First-principles data

Formula & Symmetry & Functional & Result & measured \\
\hline
PbCdSn2Se4 & C2/m, No. 12 & PET-MAD-S 1.6 (machine-learned potential) & GH 21.41 GPa; Young's modulus (Voigt–Reuss–Hill average) 55.61 GPa; νH 0.299; polycrystalline P-wave velocity 3.329 km s⁻¹; transverse acoustic velocity vT in polycrystalline form 1.783 km s⁻¹; Debye temperature (elastic) 197.8 K & - \\
CsRbK2Au2Sb2 & Pm & MACE-MPA-0 (machine-learned potential) & GH 7.06 GPa; Young's modulus (Voigt–Reuss–Hill average) 18.70 GPa; max. Γ phonon freq. (computed cell) 171.6 1/cm; energy of mixing ΔE_mix (reference states: RbKAuSb and CsKAuSb, both in space group Ama2) 1.093 meV atom⁻¹; νH 0.324; polycrystalline P-wave velocity 2.308 km s⁻¹ & - \\
CaSn2S3 & I4/mmm, No. 139 & vdW-DF3-opt2 & GH 30.85 GPa; Young's modulus (Voigt–Reuss–Hill average) 78.64 GPa; elastic stiffness coefficient c11 104.9 GPa; elastic stiffness coefficient c12 55.40 GPa; elastic stiffness coefficient c13 16.59 GPa; elastic stiffness coefficient c33 136.6 GPa & - \\
CaMg2Pt3 & P4/mmm & PET-OMat-S (machine-learned potential) & GH 40.27 GPa; Young's modulus (Voigt–Reuss–Hill average) 106.9 GPa; elastic stiffness coefficient c11 129.1 GPa; elastic stiffness coefficient c12 74.94 GPa; elastic stiffness coefficient c13 95.76 GPa; elastic stiffness coefficient c33 158.3 GPa & - \\
Sr4PBiO & I4mm, No. 107 & MACE-MPA-0+D3(BJ) (machine-learned potential) & GH 25.37 GPa; Young's modulus (Voigt–Reuss–Hill average) 63.74 GPa; elastic stiffness coefficient c11 78.20 GPa; elastic stiffness coefficient c12 34.39 GPa; elastic stiffness coefficient c13 21.30 GPa; elastic stiffness coefficient c33 82.55 GPa & - \\
Sr4SiGeO8 & F222 & SevenNet-0 (machine-learned potential) & GH 30.29 GPa; Young's modulus (Voigt–Reuss–Hill average) 80.72 GPa; max. Γ phonon freq. (computed cell) 837.9 1/cm; νH 0.332; polycrystalline P-wave velocity 5.317 km s⁻¹; transverse acoustic velocity vT in polycrystalline form 2.664 km s⁻¹ & - \\
WNi3 & Pm-3n & PET-OMat-S (machine-learned potential) & GH 39.47 GPa; Young's modulus (Voigt–Reuss–Hill average) 112.3 GPa; elastic stiffness coefficient c11 459.9 GPa; elastic stiffness coefficient c12 133.0 GPa; elastic stiffness coefficient c44 6.10 GPa; νH 0.423 & - \\
Mg2GeO4 & P-3m1, No. 164 & rigid-ion Morse (force field) & GH 47.99 GPa; Young's modulus (Voigt–Reuss–Hill average) 125.4 GPa; elastic stiffness coefficient c11 146.3 GPa; elastic stiffness coefficient c12 79.88 GPa; elastic stiffness coefficient c13 62.09 GPa; elastic stiffness coefficient c33 308.1 GPa & Mg2GeO4 (spinel, Fd-3m): shear modulus 110 GPa (single crystal, 298 K) \\
LuSi2TaO8 & I-4, No. 82 & PET-OMAD-S (machine-learned potential) & GH 99.67 GPa; Young's modulus (Voigt–Reuss–Hill average) 259.1 GPa; elastic stiffness coefficient c11 424.8 GPa; elastic stiffness coefficient c12 183.1 GPa; elastic stiffness coefficient c13 128.1 GPa; elastic stiffness coefficient c33 275.5 GPa & - \\
La2Ru4ZnSi3 & P-4m2, No. 115 & PET-OMat-S (machine-learned potential) & GH 43.41 GPa; Young's modulus (Voigt–Reuss–Hill average) 118.0 GPa; elastic stiffness coefficient c11 196.9 GPa; elastic stiffness coefficient c12 102.2 GPa; elastic stiffness coefficient c13 116.3 GPa; elastic stiffness coefficient c33 188.7 GPa & - \\
CaGa2O4 & P21 & SevenNet-0+D3(BJ) (machine-learned potential) & GH 34.54 GPa; Young's modulus (Voigt–Reuss–Hill average) 85.13 GPa; νH 0.232; polycrystalline P-wave velocity 4.832 km s⁻¹; transverse acoustic velocity vT in polycrystalline form 2.853 km s⁻¹; Debye temperature (elastic) 394.1 K & - \\
In5GaSb6 & C222, No. 21 & DFT-PBEsol & GH 21.49 GPa; Young's modulus (Voigt–Reuss–Hill average) 55.44 GPa; νH 0.290; HV (empirical estimate) 3.245 GPa; polycrystalline P-wave velocity 3.581 km s⁻¹; transverse acoustic velocity vT in polycrystalline form 1.948 km s⁻¹ & - \\